vdW-DF predicts that orthorhombic Co1 Pd1 (Pmma) (+1.5% biaxial strain in the (001) plane) has a mean density of states in a window of roughly ±0.2 eV centred on E$_F$ of 1.150 states/eV per atom, an average Fermi velocity of 2.577 10⁵ m/s, a spin polarization near the Fermi level of -78.75 % and a maximum atom-resolved spin moment of 1.872 μ_B. When unstrained Co1 Pd1 (phase not stated) is measured, the ordered moment is 2 μB (for Co, neutron diffraction).
HSEsol predicts that monoclinic Cr1 Rh6 Ru2 (C2/m) (+1.2% biaxial strain in the (001) plane) has a mean density of states in a window of roughly ±0.2 eV centred on E$_F$ of 0.748 states/eV per atom, an energy difference ΔE with respect to the unstrained lattice of 7.429 meV/atom and a mean biaxial stress (tension positive) of 7.393 GPa.
hybrid DFT (HSE06) predicts that rhombohedral Au2 Ni1 Sn4 (R$\bar{3}$m) (on the lattice of PdAu2Sn4) has a mean density of states in a window of roughly ±0.2 eV centred on E$_F$ of 0.377 states/eV per atom.
hybrid DFT (HSE06) gives monoclinic Al1 In2 P3 (C2/m) (+2.25% biaxial strain in the (001) plane) a mean density of states in a window of roughly ±0.2 eV centred on E$_F$ of 0.250 states/eV per atom.
DFT-LDA gives orthorhombic Fe4 Ge1 P3 Sr2 (Amm2) a mean density of states in a window of roughly ±0.2 eV centred on E$_F$ of 0.544 states/eV per atom.
hybrid DFT (HSE06) predicts that tetragonal Al2 Ni5 Pt1 (I4/mmm) has a mean density of states in a window of roughly ±0.2 eV centred on E$_F$ of 0.176 states/eV per atom, a spin polarization near the Fermi level of -0.34 % and a maximum atom-resolved spin moment of 0.646 μ_B.
DFT (r2SCAN) gives BaFeGeO6 (P312) (remark: doubtful) a mean density of states in a window of roughly ±0.2 eV centred on E$_F$ of 0.535 states/eV per atom.
DFT (r2SCAN) predicts that orthorhombic Mn3 Ni5 (Cmmm) (+2% uniaxial strain along [010]) has a mean density of states in a window of roughly ±0.2 eV centred on E$_F$ of 0.431 states/eV per atom, a spin polarization near the Fermi level of -31.27 % and a maximum atom-resolved spin moment of 3.646 μ_B.
MVS gives HfZrInAl (P4mm) a mean density of states in a window of roughly ±0.2 eV centred on E$_F$ of 0.635 states/eV per atom and an average Fermi velocity of 4.281 10⁵ m/s.
optB88-vdW predicts that trigonal Ag4 Au5 Sn1 (P3m1) has a mean density of states in a window of roughly ±0.2 eV centred on E$_F$ of 0.281 states/eV per atom.
DFT-LDA gives PtPd2Zn6 (C2/m) (-0.75% biaxial strain in the (001) plane) a mean density of states in a window of roughly ±0.2 eV centred on E$_F$ of 0.260 states/eV per atom.
rSCAN gives Ni3Sn2Sb (P4/mmm) (remark: doubtful) a mean density of states in a window of roughly ±0.2 eV centred on E$_F$ of 0.399 states/eV per atom.
DFT (r2SCAN) predicts that rhombohedral Cr1 F6 Mn1 (R$\bar{3}$) (on the lattice of CrNiF6) has a mean density of states in a window of roughly ±0.2 eV centred on E$_F$ of 0.520 states/eV per atom, a spin polarization near the Fermi level of 100 % and a maximum atom-resolved spin moment of 3.476 μ_B.
rSCAN gives orthorhombic Mn1 Ni1 S1 Se1 (Pmm2) a mean density of states in a window of roughly ±0.2 eV centred on E$_F$ of 0.485 states/eV per atom and an average Fermi velocity of 3.367 10⁵ m/s.
BLYP predicts that orthorhombic N3 Nb1 Ti2 (Immm) (-3% biaxial strain in the (010) plane) has a mean density of states in a window of roughly ±0.2 eV centred on E$_F$ of 0.431 states/eV per atom.
DFT (r2SCAN) gives tetragonal Al2 Cu2 Ni1 Pt1 Ta2 (P$\bar{4}$m2) a mean density of states in a window of roughly ±0.2 eV centred on E$_F$ of 0.393 states/eV per atom, a G$_{VRH}$ of 49.22 GPa, a VRH Young's modulus of 136.4 GPa, a single-crystal elastic constant C11 of 282.4 GPa, a single-crystal elastic constant C12 of 125.2 GPa and a single-crystal elastic constant C13 of 184.0 GPa.